First-principles data

## SiO₂(001) [P4₁2₁2] covered by ZnAl₂Se₄(001) [I-4], fit 2
r2SCAN+rVV10 results
shortest distance across: 1.74 Å

## Fm-3m CoSi2(111) on C2/c LuNbO4(110), fit 3
r2SCAN+rVV10 results
shortest distance across: 1.75 Å
interface dipole: 2.46 eV

## SrBi₂Ta₂O₉(100) [Cmc2₁] covered by CoAsS(010) [Pca2₁]
r2SCAN+rVV10 results
shortest distance across: 2.04 Å
interface dipole: -0.468 eV

## Mg₂SiO₄(100) [Pnma] covered by PdGe(011) [Pnma]
r2SCAN+rVV10 results
shortest distance across: 1.95 Å
interface dipole: 1.59 eV

## HfZrO₄(001) [P-1] [baddeleyite (001)] covered by Rh(100) [Fm-3m]
r2SCAN+rVV10 results
shortest distance across: 2.06 Å
interface dipole: 0.480 eV

## Ga₃PO₇(11-20) [R3m] covered by NbSi₂(10-10) [P6₂22]
r2SCAN+rVV10 results
shortest distance across: 1.75 Å

## B₆O(01-12) [R-3m] covered by ThNi₂(10-11) [P6/mmm]
r2SCAN+rVV10 results
shortest distance across: 1.99 Å
interface dipole: -1.19 eV

## Pm-3m RuAl(100) on R-3m Ba2PCl(10-14)
r2SCAN+rVV10 results
shortest distance across: 2.31 Å
interface dipole: 2.49 eV

## SrZrN₂(10-14) [R-3m] covered by Co(110) [Fm-3m], fit 2
r2SCAN+rVV10 results
shortest distance across: 1.89 Å
interface dipole: 2.45 eV

## Pnma P2O5(100) on P3221 SiO2(10-11), fit 2
r2SCAN+rVV10 results
shortest distance across: 1.67 Å

## CdAs₂(100) [I4₁22] covered by Ru(0001) [P6₃/mmc]
r2SCAN+rVV10 results
shortest distance across: 2.37 Å
interface dipole: 0.935 eV

## GeTe(11-20) [R3m] covered by TiAl₃(112) [I4/mmm], fit 2
r2SCAN+rVV10 results
shortest distance across: 2.50 Å
interface dipole: -0.471 eV

## P63/mmc AuSn(0001) on Fm-3m BaF2(111)
r2SCAN+rVV10 results
shortest distance across: 2.46 Å
interface dipole: 1.42 eV

## AlF₃(11-20) [R-3c] covered by Zr(0001) [P6₃/mmc], fit 3
r2SCAN+rVV10 results
shortest distance across: 2.09 Å
interface dipole: -2.01 eV

## SiC(110) [F-43m] covered by Pt₃Ge(112) [I4/mcm]
r2SCAN+rVV10 results
shortest distance across: 1.95 Å
interface dipole: -0.322 eV

## As₂Se₃(010) [P2₁/c] covered by Cu(110) [Fm-3m]
r2SCAN+rVV10 results
shortest distance across: 2.30 Å
interface dipole: -0.726 eV

## Fd-3m LuRh2(110) on R3m GeTe(11-20)
r2SCAN+rVV10 results
shortest distance across: 2.42 Å
interface dipole: -0.363 eV

## CuFeO₂(01-12) [R-3m] covered by Na(100) [Im-3m]
r2SCAN+rVV10 results
shortest distance across: 2.25 Å
interface dipole: -2.10 eV

## ScF₃(100) [Pm-3m] covered by PaAs₂(001) [P4/nmm]
r2SCAN+rVV10 results
shortest distance across: 2.05 Å
interface dipole: -1.07 eV

## Pm-3m HfRu(100) on Pmn21 AgCu2PS4(110)
r2SCAN+rVV10 results
shortest distance across: 2.48 Å
interface dipole: -0.243 eV

## P213 ZrOS(100) on Fd-3m C(100)
r2SCAN+rVV10 results
shortest distance across: 1.41 Å

## Pnma GeS(100) on Cmc21 Si2N2O(100), fit 2
r2SCAN+rVV10 results
shortest distance across: 1.80 Å

## InPS₄(100) [I-4] covered by ZrW₂(111) [Fd-3m]
r2SCAN+rVV10 results
shortest distance across: 2.27 Å

## ZnCN₂(100) [I-42d] covered by Ru(10-10) [P6₃/mmc]
r2SCAN+rVV10 results
shortest distance across: 1.97 Å
interface dipole: 0.451 eV

## P21/m HfTe3(001) on P4/nmm AcOCl(001)
r2SCAN+rVV10 results
shortest distance across: 3.71 Å
interface dipole: -0.0825 eV

## SiO₂(10-10) [P3₂21] covered by PdF₄(100) [Fdd2]
r2SCAN+rVV10 results
shortest distance across: 1.56 Å

## Fm-3m Ag(111) on Pnma Ca2Si(100)
r2SCAN+rVV10 results
shortest distance across: 2.67 Å
interface dipole: 2.64 eV

## Fm-3m PrH2(111) on P-43m Cu3TaTe4(110)
r2SCAN+rVV10 results
shortest distance across: 1.58 Å
interface dipole: -0.835 eV

## Fm-3m AcH2(111) on P-3m1 HfSe2(0001)
r2SCAN+rVV10 results
shortest distance across: 3.01 Å
interface dipole: -2.78 eV

## SnS₂(0001) [P-3m1] covered by TbZn(111) [Pm-3m]
r2SCAN+rVV10 results
shortest distance across: 2.34 Å
interface dipole: -2.80 eV

## MnO₂(100) [P4₂/mnm] covered by WN(10-10) [P-6m2]
r2SCAN+rVV10 results
shortest distance across: 1.93 Å
interface dipole: -1.92 eV

## MoS₂(0001) [P6₃/mmc] covered by Na(110) [Im-3m]
r2SCAN+rVV10 results
shortest distance across: 2.72 Å
interface dipole: -1.75 eV